With hybrid DFT (HSE06), we obtain for the P$_{\mathrm{In}}$–Mg$_{\mathrm{In}}$ center in zinc-blende indium phosphide in F$\bar{4}$3m, cubic (0 charge state, S = 1/2, symmetry close to C1) a total net spin on indium atoms of 0.14 electrons, a total net spin on magnesium atoms of 0.00 electrons and a total net spin on phosphorus atoms of 0.85 electrons.